Computed values

1. intermetallic Ti3RuZnCd [No. 139]: PBEsol theoretical band gap 0.00 eV
2. Zn3Ca2BaO3S3 [No. 146]: GW (G0W0@HSE06) theoretical band gap 4.50 eV